Calculated properties

| Crystal | Symmetry | System | Method | Remark | Result |
|---|---|---|---|---|---|
| ScMo2Al4 | I4/mmm, tetragonal | neutral interstitial C, 28-atom supercell, referenced to the pure elements | vdW-DF | doubtful: it includes the strain energy of another functional's geometry | E_f 1.32 eV |
| Zr2TiNi4Si4 | Imm2, orthorhombic | - | PET-OMat-S (machine-learned potential) | - | isotropic shear modulus μ (Hill approximation) 99.31 GPa; modulus of elasticity (Hill average) 248.2 GPa; maximum zone-centre vibrational frequency of the computational cell 415.2 1/cm; E_mix (ref. Ti3Ni4Si4 and Zr3Ni4Si4, both Immm) -5.375 meV/atom; ν_VRH 0.250; polycrystalline longitudinal sound velocity 6.887 km/s |
| GaAl2N3 | I-4m2, tetragonal | neutral vacancy on the N sublattice (next to 4 Al), supercell of 54 atoms | r²SCAN | - | mean outward relaxation of the nearest neighbours around the defect -0.007 Å; maximum host-atom displacement Δr_max 0.044 Å |
| HfPdNiAl | P-6m2 | (11-20) surface, 4.1 Å film | r²SCAN | - | surface energy γ 1.97 J/m² |
| Y2Ni3AlSi4 | P-4m2, tetragonal | neutral Al interstitial, supercell of 30 atoms | r²SCAN | - | maximum host-atom displacement Δr_max 1.979 Å |
| B8 aluminium arsenide | - | substitutional Zr impurity at the Al site, site fraction 1/18 | r²SCAN | - | a 3.763 Å; unit-cell parameter c 5.983 Å; average distance from the dopant site to its 6 nearest neighbors 2.710 Å; change in average atomic volume 1.463 % |
| MgHgTe2 | I-42d, tetragonal | - | N12 | - | Debye temperature (elastic) 155.5 K |
| ThIrAl(10-10) | P-62m, hexagonal | 12.3-Å-thick slab | r2SCAN+D3(BJ) | - | WF 2.83 eV |
| PdCd | P4/mmm, tetragonal | - | MN15-L | - | electronic density of states near the Fermi level (within about 0.4 eV) 0.278 states/eV per atom |
| CsKCd2SbAs | P1, triclinic | - | r²SCAN | - | calculated bandgap energy 0.30 eV |
| V8Au(101) | I4/mmm, tetragonal | 11.6-Å-thick slab | HSE | doubtful: it includes the strain energy of another functional's geometry | surface energy γ 2.62 J/m² |
| Co2AgCu(11-20) | R3m, rhombohedral | 3.9-Å-thick slab | r2SCAN+rVV10 | - | electronic density of states near the Fermi level (within about 0.2 eV) 0.471 states/eV per atom; spin polarization ratio near the Fermi energy -44.91 %; highest spin moment of any atom 2.068 μ_B |
| MgAuBiTe3(100) | P21/m, monoclinic | 8.4-Å-thick slab | r²SCAN | - | WF 3.87 eV |
| Pt2Si3 | P63/mmc, hexagonal | - | r²SCAN | - | average volume per atom 15.9 Å³/atom |
| LaPtPdIn | - | (10-10) surface slab, roughly 8 Å in thickness, outermost La sites occupied by Lu | HSE | - | WF 3.90 eV |
| Mg2MnI6 | - | neutral I vacancy in a sheet, 36-atom cell | r²SCAN | - | height difference Δz between the highest and lowest atoms 3.479 Å; mean outward relaxation of the nearest neighbours around the defect 0.363 Å; maximum host-atom displacement Δr_max 0.367 Å |